First-principles data

AcIClF (No. 160) by r2SCAN+rVV10 → electron mass (in the ab plane) 0.62 m_e, electron mass (along c) 1.2 m_e
CuGeO3 (No. 55) by r²SCAN → electron mass (along c) 7.2 m_e
Ba6OSe3S2 (No. 12) by r2SCAN+rVV10 → electron mass (along b) 0.36 m_e, electron mass (along c) 0.37 m_e, electron mass (normal to the bc plane) 0.82 m_e
SbP4O12 (No. 2) by r²SCAN → electron mass (at 10° from the normal to the bc plane) 1.4 m_e, electron mass (at 19° from c) 2.8 m_e, electron mass (at 24° from the normal to the ac plane) 5.7 m_e
lithium calcium ruthenium oxide (Li3Ca2RuO6) (No. 12) by r²SCAN → electron mass (along b) 12 m_e, electron mass (at 13° from the normal to the bc plane) 17 m_e, electron mass (at 13° from c) 42 m_e
La2(SeO3)3 (Pnma) by r²SCAN → electron mass (along b) 1.7 m_e, electron mass (along c) 2.5 m_e, electron mass (along a) 21 m_e
potassium sodium magnesium bromide (K2NaMgBr5) (No. 36) by r2SCAN+rVV10 → electron mass (along a) 0.33 m_e, electron mass (along c) 0.37 m_e, electron mass (along b) 0.38 m_e
strontium titanium oxide (Sr4Ti3O10) (No. 139) by r²SCAN → electron mass (in the ab plane) 0.45 m_e
Ge7Si9 (Pm) by r²SCAN → electron mass (at 3° from the normal to the bc plane) 0.27 m_e, electron mass (along b) 0.49 m_e, electron mass (at 3° from c) 0.66 m_e
Na2UTeO7 (No. 40) by r²SCAN → electron mass (along a) 37 m_e
C2H6Zn (No. 14) by r2SCAN+rVV10 → electron mass (at 4° from [10−1]) 0.89 m_e, electron mass (along b) 0.98 m_e, electron mass (at 8° from [101]) 2.2 m_e
copper scandium sulfide (CuScS2) (No. 12) by r²SCAN → electron mass (at 9° from c) 0.75 m_e, electron mass (along b) 0.95 m_e, electron mass (at 9° from the normal to the bc plane) 3.0 m_e